Calculated properties

According to HSE06 without spin-orbit coupling, at 300 K, USrBa2O6 (No. 225) (carriers: electrons) has a density-of-states mass of the electrons in HSE06 without spin-orbit coupling of 47.17 mₑ.